Simulation summary

Sc-site Ti at the [001] symmetric tilt Σ5 (310) boundary in the L1₂ intermetallic Al3Sc, one solute per 1.06 nm² of GB, occupying the Sc site that is most compressed | r2SCAN meta-GGA (remark: not checked against measurements) | segregation energy relative to a substitutional site in bulk Al3Sc (negative = favorable segregation) 0.02 eV